Task: estimate the SCAN+rVV10 result for silicon substituting for selenium (site 1 of 2) in 4Hb-TaSe2 (space group P63/mmc) (1 in every 24 substituted) (remark: doubtful: it includes the strain energy of another functional's geometry).
Answer: substitutional energy 2.40 eV

Task: estimate the vdW-DF-cx result for Bi substituting for La in La2SnI2 (space group R-3m) (1 in 14) (remark: doubtful: it includes the strain energy of another functional's geometry).
Answer: substitutional energy 1.91 eV

Q: What does GGA-PBEsol give for Te substituting for Bi in Cs2Sr2AsBi (space group P4mm) (1 in 4)?
A: The substitutional energy is -0.72 eV.

Task: estimate the r²SCAN result for sodium substituting for molybdenum (site 2 of 2) in alpha-NiMoO4 (space group C2/m) (1 in every 4 substituted) (remark: doubtful).
Answer: substitutional energy 8.74 eV